r2SCAN+rVV10 predicts that a surface F atom (bonded to Hf; 0.5 Å below the adsorbate-free surface's top heavy atom) beside intact adsorbed iPrOH on monoclinic HfO<sub>2</sub>(-111) fluorinated to 18.3 F atoms/nm² (surface coverage 0.76 nm⁻²) (remark: the surface is metastable, as it has a lower form; a bond of the surface opens) has a d(F–Hf) of 1.91 angstrom.
r2SCAN+rVV10 predicts that an F atom (bonded to Hf; one of 4 alike) of intact adsorbed HfF4 on Si(100)-2×1 surface saturated with H–Si–Si–OH dimers, all oriented the same way within a row (surface coverage 0.85 nm⁻²) has a d(F–Hf) of 1.90 angstrom and a perpendicular height above the outermost heavy atom of the adsorbate-free substrate of 1.9 angstrom.
r2SCAN+rVV10 predicts that an F atom (bonded to Hf) of intact adsorbed HfF4 on hydroxylated alpha-phase Al<sub>2</sub>O<sub>3</sub> (0001) with 15.3 × 10¹⁴ bridging OH groups per cm² (surface coverage 0.73 nm⁻²) has a d(F–Hf) of 1.91 angstrom and a perpendicular height above the outermost heavy atom of the adsorbate-free substrate of 3.8 angstrom.
HSE06 at r2SCAN's lattice predicts that a substitutional fluorine impurity at the oxygen site in HZO (HfZrO<sub>4</sub>) [Pc, no. 7] (polar o-phase, alternating Hf/Zr (001) layers, q = +1, 3-coordinate O site, defect point group C1) has a shortest F–Hf bond length at the defect of 2.142 angstrom.